Computed values

r²SCAN+rVV10 gives a B atom occupying a C lattice site (B_C) in magnesium cyanamide (I-42d) (on 1 of 8 sublattice sites) a ΔE_sub of 0.95 eV.
PET-OMat-S (machine-learned potential) gives Y2GaTe (Cmcm) a mean atomic volume of 26.6 A^3/atom.
r²SCAN+rVV10 predicts that a sheet of W2SeTe3 (Cm) (1 layer) has a cleavage energy of 0.37 J/m2.
hybrid DFT (HSE06) gives a neutral vacant Pd site (Va_Pd) (site 2 of 3) in Sr2Pd4GeBi3 (P-4m2) (30-atom simulation cell, with respect to the elemental phases) (remark: doubtful: it includes the strain energy of another functional's geometry) an E_f of 1.12 eV.